{"compound": "Fe₆Al₂B", "space_group": "#189", "system": "neutral nitrogen in an interstitial position, 27-atom host supercell, chemical potentials taken from the elemental phases", "method": "DFT-PBEsol", "formation energy [eV]": 0.00}